formula & system & theory & remark & harmonic frequency [1/cm] \\
\hline
α-cristobalite SiO2(101) with 4.9 single silanols per nm² & band of the bend of OH bonded to Si (the higher in wavenumber of 2 such; one mode per cell) at the reacting site before the step In-O-H* + HfCl4 → In-O-HfCl3* + HCl (earlier: InMe3 binds at O-H and loses Me as CH4, then H2O replaces the grafted group's Me with OH, releasing CH4 (twice)), 1.6 nm² cell & rev-vdW-DF2 & such values missed their lab check in r2SCAN+rVV10 & 1026 \\